1. Al8SbAs7 [F-43m, no. 216], point defect P_{Sb}, atomically ordered alloy: HSE06 only stable charge 0.00 e
2. Al3InP4 [P-43m, no. 215], point defect Ce_{Al}, atomically ordered alloy: HSE06 (remark: not checked against measurements) only stable charge 0.00 e
3. BiSbTe3 [P2/m, no. 10], point defect Pt_{i}, atomically ordered alloy: HSE06 (remark: a lower state may be missing; a further charge may be stable; a charge may not be stable; this method missed its lab check) only stable charge 0.00 e
4. AlSb [F-43m], interstitial Ar: r²SCAN+rVV10 with HSE06 band edges (remark: a lower state may be missing) only stable charge 0.00 e
5. Al2SbAs [P-4m2, no. 115], point defect In_{Al}, atomically ordered alloy: DD-RSH-CAM only stable charge 0.00 e
6. AlInP2 [P-4m2, no. 115], point defect As_{P}: r²SCAN with HSE06 band edges only stable charge 0.00 e
7. AlIn3As4 [P-43m, no. 215], point defect Sc_{Al}, atomically ordered alloy: DD-RSH-CAM only stable charge 0.00 e
8. galena (lead sulfide), point defect Ar_{i}: r²SCAN+rVV10 with HSE06 band edges (remark: a lower state may be missing; this method missed its lab check) only stable charge 0.00 e
9. Bi3SbTe6 [R-3m, no. 166], point defect S_{Te}, ordered alloy, Wyckoff 6c, site NN: 3 Bi, d_avg = 3.07 Å: r²SCAN+rVV10 with HSE06 band edges (remark: this method missed its lab check) only stable charge 0.00 e
10. rhombohedral bismuth selenide, point defect Sb_{Bi}: HSE06 (remark: this method missed its lab check) only stable charge 0.00 e
11. zinc-blende gallium phosphide, point defect Pd_{i}: DD-RSH-CAM (remark: a lower state may be missing; a further charge may be stable; a charge may not be stable; this method missed its lab check) only stable charge 0.00 e